DFT results

KMnAsCl$_6$ (P312, no. 149) by r2SCAN+U+rVV10 -> field gradient Vzz (Cl) 11.3 ×10²¹ V/m², field gradient's asymmetry (Cl) 0.73, quadrupole coupling size (Cl) 22.4 MHz, highest NQR line (Cl) 12.1 MHz
Na3Bi3PaSe8 (R-3m) by r2SCAN+rVV10 -> field gradient Vzz (Na) -0.094 ×10²¹ V/m², field gradient's asymmetry (Na) 0.77, quadrupole coupling size (Na) 0.237 MHz, highest NQR line (Na) 0.130 MHz, field gradient Vzz (Bi) 4.87 ×10²¹ V/m², field gradient's asymmetry (Bi) 0.56
Sr$_3$Ca$_{12}$Al intermetallic (P4/mmm, no. 123) by r2SCAN meta-GGA -> field gradient Vzz (Al) 1.03 ×10²¹ V/m², field gradient's asymmetry (Al) 0.00, quadrupole coupling size (Al) 3.64 MHz, highest NQR line (Al) 1.09 MHz
VW4Mo2 (P-1) by r2SCAN meta-GGA -> field gradient Vzz (V) 0.95 ×10²¹ V/m², field gradient's asymmetry (V) 0.71, quadrupole coupling size (V) 1.19 MHz, highest NQR line (V) 0.242 MHz, field gradient Vzz (Mo) -1.00 ×10²¹ V/m², field gradient's asymmetry (Mo) 0.41
lanthanum ruthenium silicide (La$_2$Ru$_3$Si) (R$\bar{3}$m, no. 166) by r2SCAN meta-GGA -> field gradient Vzz (La) 11.7 ×10²¹ V/m², field gradient's asymmetry (La) 0.00, quadrupole coupling size (La) 58.4 MHz, highest NQR line (La) 12.5 MHz, field gradient Vzz (Ru) -10.4 ×10²¹ V/m², field gradient's asymmetry (Ru) 0.77
BaSr$_2$SiO (P4/mmm, no. 123) by r2SCAN+rVV10 -> field gradient Vzz (Ba) -10.6 ×10²¹ V/m², field gradient's asymmetry (Ba) 0.00, quadrupole coupling size (Ba) 60.7 MHz, highest NQR line (Ba) 30.3 MHz, field gradient Vzz (Sr) -9.06 ×10²¹ V/m², field gradient's asymmetry (Sr) 0.03
ScOCl (Pmmn, no. 59) by r2SCAN+rVV10 -> field gradient Vzz (Sc) 2.20 ×10²¹ V/m², field gradient's asymmetry (Sc) 0.73, quadrupole coupling size (Sc) 11.7 MHz, highest NQR line (Sc) 2.37 MHz, field gradient Vzz (O) -0.23 ×10²¹ V/m², field gradient's asymmetry (O) 0.85
BaScPt intermetallic (P4/nmm, no. 129) by r2SCAN+rVV10 -> field gradient Vzz (Ba) 2.25 ×10²¹ V/m², field gradient's asymmetry (Ba) 0.00, quadrupole coupling size (Ba) 12.9 MHz, highest NQR line (Ba) 6.43 MHz, field gradient Vzz (Sc) 1.57 ×10²¹ V/m², field gradient's asymmetry (Sc) 0.00